First-principles data

BaMgF4(010) [Cmc21] with a MoSe2(0001) [P63/mmc] overlayer by r2SCAN+rVV10 => work of separation 0.303 J/m², shortest distance across 3.08 Å, interface dipole 0.112 eV
I4/mmm TaNi2(001) on R-3m BaGeF6(11-20) by r2SCAN+rVV10 (remark: this method failed a lab check: work of separation) => work of separation 0.512 J/m²
Gd2O3(110) [Ia-3] with a TaB(111) [Cmcm] overlayer by r2SCAN+rVV10 (remark: this method failed a lab check: work of separation) => work of separation 1.99 J/m²
Cmc21 Rb2S3(100) on Fm-3m MgS(100) by r2SCAN+rVV10 => work of separation 0.305 J/m², shortest distance across 2.49 Å, interface dipole -0.225 eV
CoC2N2S2 in bilayer form by r2SCAN+rVV10 => work of separation 0.222 J/m², shear stiffness 12.1 GPa/nm, gap between the layers' outermost nuclei 2.72 Å
CdZnTe2(100) [P-4m2] [zincblende (110)] with a TiW(110) [Fd-3m] [bcc (110)] overlayer by r2SCAN+rVV10 (remark: this method failed a lab check: work of separation) => work of separation 2.18 J/m²
SnTe(100) [Fm-3m] with a PtS(101) [P42/mmc] overlayer by r2SCAN+rVV10 => work of separation 0.897 J/m², shortest distance across 2.62 Å, interface dipole 0.982 eV
TiO2(101) [I41/amd] with a GeSb2Te4(0001) [R-3m] overlayer by r2SCAN+rVV10 => work of separation 0.273 J/m², shortest distance across 3.03 Å, interface dipole -0.547 eV